First-principles data

V2WO8 [Cm]
functional: a test of r2SCAN+U's magnetic order (no splitting calculated)
remark: not an altermagnet
mean altermagnetic splitting in HSE06: 0.000 eV

wurtzite aluminum nitride
functional: HSE06
calculated least direct gap: 5.63 eV
experiment: band gap 5.9 eV (wurtzite, 300 K)

Mg7In5(31-3) surface [C2/m]
functional: r2SCAN
surface energy: 0.54 J/m²

Ag2I3Br(01-2) surface [P-1]
functional: r2SCAN+rVV10
surface energy: 0.23 J/m²

SrCeN2 [R-3m]
functional: HSE06
calculated band gap: 2.12 eV

Y3Cu2Ga [P-3m1]
functional: r2SCAN
shear modulus: 36 GPa
Young's modulus: 93 GPa

Fe6Ga(31-1) surface [C2/m]
functional: r2SCAN
work function: 3.82 eV

MnCo5(100) surface [Cmmm]
functional: r2SCAN
surface energy: 2.44 J/m²